DFT (r2SCAN) run on ordered Ba0.5Ca0.5Pd5 [Pmmm, no. 47] finished: intraband plasma frequency = 4.12 eV, Fermi-surface rms average of vF = 3.68 ×10⁵ m/s, product of resistivity and mean free path = 11.4 ×10⁻¹⁶ Ω m², minimum plasma frequency = 3.66 eV, max. plasma freq. = 4.80 eV, ρ × λ (best axis) = 7.89 ×10⁻¹⁶ Ω m²
DFT (r2SCAN) run on Al5Fe6Nb [Immm, no. 71] finished: intraband plasma frequency = 2.39 eV, Fermi-surface rms average of vF = 2.34 ×10⁵ m/s, product of resistivity and mean free path = 21.1 ×10⁻¹⁶ Ω m², minimum plasma frequency = 1.23 eV, max. plasma freq. = 3.28 eV, ρ × λ (best axis) = 11.3 ×10⁻¹⁶ Ω m²
DFT (r2SCAN) run on InGa4Bi [F-43m] finished: intraband plasma frequency = 9.57 eV, Fermi-surface rms average of vF = 13.0 ×10⁵ m/s, product of resistivity and mean free path = 7.18 ×10⁻¹⁶ Ω m²
DFT (r2SCAN) run on CuFe5Rh6 [Cmmm, no. 65] finished: intraband plasma frequency = 4.71 eV, Fermi-surface rms average of vF = 8.28 ×10⁵ m/s, product of resistivity and mean free path = 23.4 ×10⁻¹⁶ Ω m², minimum plasma frequency = 4.58 eV, max. plasma freq. = 4.84 eV, ρ × λ (best axis) = 21.2 ×10⁻¹⁶ Ω m²
r2SCAN+rVV10 run on SbTe2Se6 [C2/m] finished: intraband plasma frequency = 1.99 eV, Fermi-surface rms average of vF = 3.77 ×10⁵ m/s, product of resistivity and mean free path = 49.4 ×10⁻¹⁶ Ω m², minimum plasma frequency = 1.58 eV, max. plasma freq. = 2.21 eV, ρ × λ (best axis) = 40.3 ×10⁻¹⁶ Ω m²
DFT (r2SCAN) run on CaNi4Sn [F-43m, no. 216] finished: intraband plasma frequency = 3.44 eV, Fermi-surface rms average of vF = 2.81 ×10⁵ m/s, product of resistivity and mean free path = 12.0 ×10⁻¹⁶ Ω m²
DFT (r2SCAN) run on Ti3Mo2Ga [Cmmm] finished: intraband plasma frequency = 3.11 eV, Fermi-surface rms average of vF = 2.54 ×10⁵ m/s, product of resistivity and mean free path = 14.1 ×10⁻¹⁶ Ω m², minimum plasma frequency = 2.91 eV, max. plasma freq. = 3.38 eV, ρ × λ (best axis) = 12.7 ×10⁻¹⁶ Ω m²
DFT (r2SCAN) run on Hf2InN [P63/mmc, no. 194] finished: intraband plasma frequency = 4.06 eV, Fermi-surface rms average of vF = 5.57 ×10⁵ m/s, product of resistivity and mean free path = 17.4 ×10⁻¹⁶ Ω m², minimum plasma frequency = 3.75 eV, max. plasma freq. = 4.21 eV, ρ × λ (best axis) = 17.2 ×10⁻¹⁶ Ω m²
DFT (r2SCAN) run on Ru2ScSn [P4/mmm, no. 123] finished: intraband plasma frequency = 4.72 eV, Fermi-surface rms average of vF = 5.45 ×10⁵ m/s, product of resistivity and mean free path = 14.0 ×10⁻¹⁶ Ω m², minimum plasma frequency = 4.50 eV, max. plasma freq. = 4.82 eV, ρ × λ (best axis) = 13.4 ×10⁻¹⁶ Ω m²
DFT (r2SCAN) run on ScPt2Au [P4/mmm] finished: intraband plasma frequency = 2.55 eV, Fermi-surface rms average of vF = 7.30 ×10⁵ m/s, product of resistivity and mean free path = 61.3 ×10⁻¹⁶ Ω m², minimum plasma frequency = 2.51 eV, max. plasma freq. = 2.61 eV, ρ × λ (best axis) = 58.2 ×10⁻¹⁶ Ω m²
DFT (r2SCAN) run on Au2La5Pd5 [C2/m, no. 12] finished: intraband plasma frequency = 2.75 eV, Fermi-surface rms average of vF = 3.23 ×10⁵ m/s, product of resistivity and mean free path = 22.8 ×10⁻¹⁶ Ω m², minimum plasma frequency = 2.31 eV, max. plasma freq. = 3.07 eV, ρ × λ (best axis) = 19.4 ×10⁻¹⁶ Ω m²
DFT (r2SCAN) run on Nd2InGe2 [P4/mbm] finished: intraband plasma frequency = 3.45 eV, Fermi-surface rms average of vF = 5.27 ×10⁵ m/s, product of resistivity and mean free path = 22.5 ×10⁻¹⁶ Ω m², minimum plasma frequency = 3.08 eV, max. plasma freq. = 4.08 eV, ρ × λ (best axis) = 15.5 ×10⁻¹⁶ Ω m²